r²SCAN+rVV10 with HSE06 band edges gives F on Te's site in ZrGeTe4 in Cmc21 (site 4a at 0 0.22 0.42, in the growth that favours it most) (remark: further charges may be stable) a formation energy at the VBM for charge state +1 of 1.04 eV and a formation energy at the VBM for charge state 0 of 1.76 eV.
r²SCAN predicts that a (010)-oriented surface of monoclinic Ba3F8 in Cm (half a plane of BaF2 termination above F, from the bulk band edges) has an electron affinity χ of 5.71 eV.